Simulation summary

formula & space group & functional & theoretical direct bandgap E$_{g}$,dir (G0W0 with SOC) [eV] & smallest vertical gap minus band gap by single-shot GW including spin-orbit effects [eV] \\
\hline
Ba$_{3}$SnTe$_{5}$ & I4/mcm & G0W0@r2SCAN (with r2SCAN's spin-orbit coupling added) & 0.89 & 0.00 \\
lithium indium disulfide & R$\bar{3}$m & G0W0@r2SCAN (with r2SCAN's spin-orbit coupling added) & 3.24 & 0.20 \\
diyttrium triselenide & R$\bar{3}$m & G0W0@r2SCAN (with r2SCAN's spin-orbit coupling added) & 3.55 & 0.58 \\
As2Se3 & C2/m & G0W0@r2SCAN (with r2SCAN's spin-orbit coupling added) & 1.08 & 0.03 \\